Task: estimate the harmonic transition-state theory on r2SCAN+rVV10//rev-vdW-DF2 result for scission of surface-bound CH₃CO into surface-bound CH₃ and CO on Ir(211) (remark: the same calculation in rev-vdW-DF2 missed its lab check on barriers).
Answer: log10 k_fwd (s⁻¹) at 200 °C 4.0, log10 k_fwd (s⁻¹) at 300 °C 5.7, log10 k_fwd (s⁻¹) at 400 °C 6.8 and common logarithm of the rate constant of the back reaction in s⁻¹ per site, at 300 °C and unit coverages -4.1

Q: What does harmonic transition-state theory on optB88-vdW//rev-vdW-DF2 give for Cl transfer from adsorbed SiCl₃ to the Si/Ti-terminated C54-TiSi₂(131) surface (unit cell with a < b < c) to give SiCl₂* and Cl* (remark: the same calculation in rev-vdW-DF2 missed its lab check on barriers)?
A: The log10 k_fwd (s⁻¹) at 200 °C is 12.3, the log10 k_fwd (s⁻¹) at 300 °C is 12.4, the log10 k_fwd (s⁻¹) at 400 °C is 12.5 and the common logarithm of the rate constant of the back reaction in s⁻¹ per site, at 300 °C and unit coverages is 2.1.

Q: What does harmonic transition-state theory on r2SCAN+rVV10//rev-vdW-DF2 give for the reaction MoN(CO)* → Mo(CO)* + N* on Mo/N-terminated β-Mo2N(001) (remark: the same calculation in rev-vdW-DF2 missed its lab check on barriers; the saddle has no imaginary mode on a rigid slab)?
A: The log10 k_fwd (s⁻¹) at 200 °C is 4.8, the log10 k_fwd (s⁻¹) at 300 °C is 6.1, the log10 k_fwd (s⁻¹) at 400 °C is 7.1 and the common logarithm of the rate constant of the back reaction in s⁻¹ per site, at 300 °C and unit coverages is 7.6.

Task: estimate the harmonic transition-state theory on RPBE//rev-vdW-DF2 result for scission of surface-bound Mo(CH₂CHCH₂)(CO)₂ into surface-bound Mo(CO)₂ and CH₂CHCH₂ on Mo(110) (remark: the barrier may be too low, as DFT didn't follow the whole path).
Answer: log10 k_fwd (s⁻¹) at 200 °C 4.3, log10 k_fwd (s⁻¹) at 300 °C 5.8, log10 k_fwd (s⁻¹) at 400 °C 6.9 and common logarithm of the rate constant of the back reaction in s⁻¹ per site, at 300 °C and unit coverages 4.0

Task: estimate the harmonic transition-state theory on rev-vdW-DF2 result for *CH₃N(CH₂)CH₂ → *CH₃N(CH)CH₂ + *H on the Al/Rh-terminated RhAl(110) facet (remark: this method missed its lab check on barriers).
Answer: log10 k_fwd (s⁻¹) at 200 °C 5.2, log10 k_fwd (s⁻¹) at 300 °C 6.6, log10 k_fwd (s⁻¹) at 400 °C 7.5 and common logarithm of the rate constant of the back reaction in s⁻¹ per site, at 300 °C and unit coverages 5.0

Task: estimate the harmonic transition-state theory on optB88-vdW//rev-vdW-DF2 result for the dissociation AlH₂(acac)* → AlH₂* + acac* on the Al/Ni-terminated NiAl(110) surface (acac: acetylacetonate) (remark: the same calculation in rev-vdW-DF2 missed its lab check on barriers).
Answer: log10 k_fwd (s⁻¹) at 200 °C 0.0, log10 k_fwd (s⁻¹) at 300 °C 2.3, log10 k_fwd (s⁻¹) at 400 °C 3.9, common logarithm of the rate constant of the back reaction in s⁻¹ per site, at 300 °C and unit coverages 9.9 and common logarithm of the reaction probability per molecule striking the surface from the gas at 300 °C -0.3

Task: estimate the harmonic transition-state theory on RPBE//rev-vdW-DF2 result for the reaction C2H4* → 2 CH2* on Si-terminated hexagonal MoSi2(10-11) (remark: a much lower path may exist).
Answer: log10 k_fwd (s⁻¹) at 200 °C -5.2, log10 k_fwd (s⁻¹) at 300 °C -2.0, log10 k_fwd (s⁻¹) at 400 °C 0.3, common logarithm of the rate constant of the back reaction in s⁻¹ per site, at 300 °C and unit coverages -3.6 and common logarithm of the reaction probability per molecule striking the surface from the gas at 300 °C -11.7

Task: estimate the harmonic transition-state theory on rev-vdW-DF2 result for the elementary step Al(C₂H₅)₃* + * → Al(C₂H₅)₂* + C₂H₅* on Al-terminated RuAl(100) (remark: this method missed its lab check on barriers).
Answer: log10 k_fwd (s⁻¹) at 200 °C 5.4, log10 k_fwd (s⁻¹) at 300 °C 6.8, log10 k_fwd (s⁻¹) at 400 °C 7.8, common logarithm of the rate constant of the back reaction in s⁻¹ per site, at 300 °C and unit coverages 8.1 and common logarithm of the reaction probability per molecule striking the surface from the gas at 300 °C 0.0

Task: estimate the harmonic transition-state theory on RPBE//rev-vdW-DF2 result for the reaction SiClN(CH3)2* → SiN(CH3)2* + Cl* on Si-terminated Mo5Si3(110).
Answer: log10 k_fwd (s⁻¹) at 200 °C 7.6, log10 k_fwd (s⁻¹) at 300 °C 8.5, log10 k_fwd (s⁻¹) at 400 °C 9.2 and common logarithm of the rate constant of the back reaction in s⁻¹ per site, at 300 °C and unit coverages 4.0

Task: estimate the harmonic transition-state theory on RPBE//rev-vdW-DF2 result for TaCl₂* + NH₂* formation from Ta(NH₂)Cl₂* on the (101̄1) plane of ε-TaN with a terminating N layer.
Answer: log10 k_fwd (s⁻¹) at 200 °C 6.4, log10 k_fwd (s⁻¹) at 300 °C 7.6, log10 k_fwd (s⁻¹) at 400 °C 8.5 and common logarithm of the rate constant of the back reaction in s⁻¹ per site, at 300 °C and unit coverages 4.5

Q: What does harmonic transition-state theory on optB88-vdW//rev-vdW-DF2 give for the reaction CH3NH2* → CH2NH2* + H* on Si-terminated MnP-type RhSi(011) (axes b < a < c) (remark: the same calculation in rev-vdW-DF2 missed its lab check on barriers)?
A: The log10 k_fwd (s⁻¹) at 200 °C is -3.1, the log10 k_fwd (s⁻¹) at 300 °C is -0.5, the log10 k_fwd (s⁻¹) at 400 °C is 1.4, the common logarithm of the rate constant of the back reaction in s⁻¹ per site, at 300 °C and unit coverages is 4.0 and the common logarithm of the reaction probability per molecule striking the surface from the gas at 300 °C is -5.2.

Q: What does harmonic transition-state theory on r2SCAN+rVV10//rev-vdW-DF2 give for the reaction Al(N(CH3)2)2I* → Al(N(CH3)2)2* + I* on Al-terminated γ-TiAl(110) (remark: the same calculation in rev-vdW-DF2 missed its lab check on barriers; the slab's lower magnetic state isn't used)?
A: The log10 k_fwd (s⁻¹) at 200 °C is 9.9, the log10 k_fwd (s⁻¹) at 300 °C is 10.4, the log10 k_fwd (s⁻¹) at 400 °C is 10.7, the common logarithm of the rate constant of the back reaction in s⁻¹ per site, at 300 °C and unit coverages is 11.0 and the common logarithm of the reaction probability per molecule striking the surface from the gas at 300 °C is 0.0.

Task: estimate the harmonic transition-state theory on optB88-vdW//rev-vdW-DF2 result for the elementary step CHOH* + * → HCO* + H* on Ru(101̄1) (remark: the same calculation in rev-vdW-DF2 missed its lab check on barriers).
Answer: log10 k_fwd (s⁻¹) at 200 °C 8.0, log10 k_fwd (s⁻¹) at 300 °C 8.9, log10 k_fwd (s⁻¹) at 400 °C 9.6 and common logarithm of the rate constant of the back reaction in s⁻¹ per site, at 300 °C and unit coverages -0.6

Task: estimate the harmonic transition-state theory on rev-vdW-DF2 result for *CH₃NH → *CH₃N + *H on the Ni/Si-terminated NiSi(111) facet (remark: this method missed its lab check on barriers).
Answer: log10 k_fwd (s⁻¹) at 200 °C 5.8, log10 k_fwd (s⁻¹) at 300 °C 6.8, log10 k_fwd (s⁻¹) at 400 °C 7.6 and common logarithm of the rate constant of the back reaction in s⁻¹ per site, at 300 °C and unit coverages 4.3

Task: estimate the harmonic transition-state theory on RPBE//rev-vdW-DF2 result for the reaction Rh(C2H4)2(Cp)* → Rh(C2H4)(Cp)* + C2H4* on Rh(111) precovered with 1.9 (Cp) per nm² (in-plane cell area 1.57 nm²) (remark: only an estimate, as no saddle converged; may be too fast, as any rise to the separated fragments isn't counted; the reactant is unbound in this method, so this means little).
Answer: log10 k_fwd (s⁻¹) at 200 °C 5.3, log10 k_fwd (s⁻¹) at 300 °C 7.0 and log10 k_fwd (s⁻¹) at 400 °C 8.2

Task: estimate the harmonic transition-state theory on optB88-vdW//rev-vdW-DF2 result for H₂* + F* → HF* + H* on Al₃Ta (110), Al-terminated surface (remark: the same calculation in rev-vdW-DF2 missed its lab check on barriers).
Answer: log10 of the forward rate constant in s⁻¹ at 200 °C, per site at unit coverages -6.8, log10 of the forward rate constant in s⁻¹ at 300 °C, per site at unit coverages -3.8, log10 of the forward rate constant in s⁻¹ at 400 °C, per site at unit coverages -1.7 and common logarithm of the rate constant of the back reaction in s⁻¹ per site, at 300 °C and unit coverages 12.0

Task: estimate the harmonic transition-state theory on rev-vdW-DF2 result for the elementary step SiCl₃N(CH₃)₂* + * → N(CH₃)₂* + SiCl₃* on Si-terminated CoSi₂(111) (remark: this method missed its lab check on barriers; only an estimate, as no saddle converged).
Answer: log10 k_fwd (s⁻¹) at 200 °C -0.7, log10 k_fwd (s⁻¹) at 300 °C 1.4, log10 k_fwd (s⁻¹) at 400 °C 2.9, common logarithm of the rate constant of the back reaction in s⁻¹ per site, at 300 °C and unit coverages -4.7 and common logarithm of the reaction probability per molecule striking the surface from the gas at 300 °C -11.1

Task: estimate the harmonic transition-state theory on optB88-vdW//rev-vdW-DF2 result for *CNH → *CN + *H on the N/Ti-terminated TiN(100) facet (remark: the same calculation in rev-vdW-DF2 missed its lab check on barriers).
Answer: log10 k_fwd (s⁻¹) at 200 °C 9.7, log10 k_fwd (s⁻¹) at 300 °C 10.7, log10 k_fwd (s⁻¹) at 400 °C 11.4 and common logarithm of the rate constant of the back reaction in s⁻¹ per site, at 300 °C and unit coverages 4.3

Q: What does harmonic transition-state theory on rev-vdW-DF2 give for the elementary step CF₃C(O)₂CHC(O)CF(O)O* + * → CF₃C(O)₂CHC(O)CFO* + O* on Cu(111) (remark: this method missed its lab check on barriers)?
A: The log10 k_fwd (s⁻¹) at 200 °C is 11.1, the log10 k_fwd (s⁻¹) at 300 °C is 11.4, the log10 k_fwd (s⁻¹) at 400 °C is 11.7 and the common logarithm of the rate constant of the back reaction in s⁻¹ per site, at 300 °C and unit coverages is 5.9.

Task: estimate the harmonic transition-state theory on rev-vdW-DF2 result for scission of surface-bound CH₃CH(CH₃)NCH(O)CHNCH(CH₃)CH₃ into surface-bound CH₃CH(CH₃)NCHCHO and CH₃CH(CH₃)N on Ni(111) (remark: this method missed its lab check on barriers).
Answer: log10 k_fwd (s⁻¹) at 200 °C 8.3, log10 k_fwd (s⁻¹) at 300 °C 9.2, log10 k_fwd (s⁻¹) at 400 °C 9.9 and common logarithm of the rate constant of the back reaction in s⁻¹ per site, at 300 °C and unit coverages -2.7

Q: What does harmonic transition-state theory on optB88-vdW//rev-vdW-DF2 give for CCHCHCHC(a) → CHCHCHC(a) + C(a), Al₃Sc(111), Al/Sc termination (remark: the same calculation in rev-vdW-DF2 missed its lab check on barriers)?
A: The log10 k_fwd (s⁻¹) at 200 °C is 0.2, the log10 k_fwd (s⁻¹) at 300 °C is 2.4 and the log10 k_fwd (s⁻¹) at 400 °C is 4.0.

Task: estimate the harmonic transition-state theory on r2SCAN+rVV10//rev-vdW-DF2 result for the reaction Al(C2H5)2(EtCp)* → Al(C2H5)(EtCp)* + C2H5* on Al/Co-terminated CoAl(110) (remark: the same calculation in rev-vdW-DF2 missed its lab check on barriers; the slab's lower magnetic state isn't used).
Answer: log10 k_fwd (s⁻¹) at 200 °C 12.4, log10 k_fwd (s⁻¹) at 300 °C 12.4, log10 k_fwd (s⁻¹) at 400 °C 12.4 and common logarithm of the reaction probability per molecule striking the surface from the gas at 300 °C 0.0

Task: estimate the harmonic transition-state theory on optB88-vdW//rev-vdW-DF2 result for *AlCl₂F → *AlCl₂ + *F on the Al/Ir-terminated IrAl(110) facet (remark: the same calculation in rev-vdW-DF2 missed its lab check on barriers; the saddle is mainly another motion than the bond's breaking).
Answer: log10 k_fwd (s⁻¹) at 200 °C 1.5, log10 k_fwd (s⁻¹) at 300 °C 3.5, log10 k_fwd (s⁻¹) at 400 °C 5.0, common logarithm of the rate constant of the back reaction in s⁻¹ per site, at 300 °C and unit coverages 8.6 and common logarithm of the reaction probability per molecule striking the surface from the gas at 300 °C 0.0

Q: What does harmonic transition-state theory on rev-vdW-DF2 give for the elementary step NH₂* + * → NH* + H* on Co(0001) (remark: this method missed its lab check on barriers)?
A: The log10 k_fwd (s⁻¹) at 200 °C is 7.5, the log10 k_fwd (s⁻¹) at 300 °C is 8.5, the log10 k_fwd (s⁻¹) at 400 °C is 9.1 and the common logarithm of the rate constant of the back reaction in s⁻¹ per site, at 300 °C and unit coverages is 3.8.

Task: estimate the harmonic transition-state theory on optB88-vdW//rev-vdW-DF2 result for SiH₂F₂(a) → SiH₂F(a) + F(a) on the Si-terminated (112) face of the tetragonal polymorph of WSi₂ (remark: the same calculation in rev-vdW-DF2 missed its lab check on barriers).
Answer: log10 k_fwd (s⁻¹) at 200 °C 4.7, log10 k_fwd (s⁻¹) at 300 °C 5.8, log10 k_fwd (s⁻¹) at 400 °C 6.6, common logarithm of the rate constant of the back reaction in s⁻¹ per site, at 300 °C and unit coverages -1.9 and common logarithm of the reaction probability per molecule striking the surface from the gas at 300 °C -6.9

Q: What does harmonic transition-state theory on rev-vdW-DF2 give for the elementary step CHCHCCHCH* + * → CHCHC* + C₂H₂* on Si-terminated NiSi₂(111) (remark: this method missed its lab check on barriers)?
A: The log10 k_fwd (s⁻¹) at 200 °C is -5.3, the log10 k_fwd (s⁻¹) at 300 °C is -2.1, the log10 k_fwd (s⁻¹) at 400 °C is 0.2 and the common logarithm of the rate constant of the back reaction in s⁻¹ per site, at 300 °C and unit coverages is 5.9.

Q: What does harmonic transition-state theory on optB88-vdW//rev-vdW-DF2 give for the reaction Cu(acac)* + H* → Cu* + Hacac* on Al-terminated θ-CuAl2(001) (Hacac: acetylacetone (enol), acac: acetylacetonate) (remark: the same calculation in rev-vdW-DF2 missed its lab check on barriers; the surface itself rearranges)?
A: The log10 of the forward rate constant in s⁻¹ at 200 °C, per site at unit coverages is -2.6, the log10 of the forward rate constant in s⁻¹ at 300 °C, per site at unit coverages is 0.2, the log10 of the forward rate constant in s⁻¹ at 400 °C, per site at unit coverages is 2.1 and the common logarithm of the rate constant of the back reaction in s⁻¹ per site, at 300 °C and unit coverages is 8.5.

Q: What does harmonic transition-state theory on optB88-vdW//rev-vdW-DF2 give for the reaction C2H5* → CH3CH* + H* on Si-terminated ZrSi2(021) (axes c < a < b) (remark: the same calculation in rev-vdW-DF2 missed its lab check on barriers)?
A: The log10 k_fwd (s⁻¹) at 200 °C is 2.9, the log10 k_fwd (s⁻¹) at 300 °C is 4.7, the log10 k_fwd (s⁻¹) at 400 °C is 5.9 and the common logarithm of the rate constant of the back reaction in s⁻¹ per site, at 300 °C and unit coverages is 6.6.

Q: What does harmonic transition-state theory on RPBE//rev-vdW-DF2 give for the Cl dissociation step SiCl₂OC(CH₃)(CHC(CH₃)(O))(ad) → SiClOC(CH₃)(CHC(CH₃)(O))(ad) + Cl(ad) on the Si-terminated PtSi(011) slab (bulk cell with b < a < c) (remark: the barrier may be far too high, as the path may not begin at the reactant's lowest pose)?
A: The log10 k_fwd (s⁻¹) at 200 °C is 7.0, the log10 k_fwd (s⁻¹) at 300 °C is 8.0, the log10 k_fwd (s⁻¹) at 400 °C is 8.7 and the common logarithm of the rate constant of the back reaction in s⁻¹ per site, at 300 °C and unit coverages is 5.0.